{"compound": "NH* on Mo(110) at a NH precoverage of 7.1 nm⁻²", "system": "lateral cell area: 1.12 nm²", "method": "optB88-vdW//rev-vdW-DF2", "remark": "the same calculation in rev-vdW-DF2 missed its lab check on clean surfaces; the layer rearranges into a higher form than its reference, and a lower one may exist; the layer has a lower arrangement that the search missed; the search may have missed a lower arrangement of the layer", "formation energy (against NH3(g) and H2(g)) [eV]": -1.04, "change in adsorption energy from the clean surface (positive if weaker) [eV]": 0.44}
{"compound": "gas-phase dissociative electron attachment e⁻ + HfF2(NMe2)2 → HfF(NMe2)2 + F⁻", "method": "ωB97M-V//ωB97X-D3(BJ)", "remark": "not checked against measurements", "thermochemical threshold energy at 0 K [eV]": 3.67}
{"compound": "Σ9 (221)[1-10] symmetric tilt grain boundary in bcc Nb", "method": "r²SCAN + Landauer transport", "remark": "this method missed its lab check; may not be converged", "specific resistance [fΩ m²]": 0.539, "mean electron reflection probability [%]": 50.2, "Landauer conductance per area [×10¹⁵ S/m²]": 0.9314}
{"compound": "bare (-111)-oriented monoclinic HfO2 surface", "system": "one impact of a neutral 15 eV Ar atom, incident along the normal, on a line that passes 0.80 Å from O 1.2 Å below the top and 1.59 Å from Hf 1.2 Å below the top, slab at 0 K", "method": "r²SCAN molecular dynamics", "remark": "not checked against measurements; the total energy wasn't well conserved; one trajectory, not a mean", "kinetic energy of the reflected Ar [eV]": 2.90, "share of its energy that the reflected Ar keeps [%]": 19.3}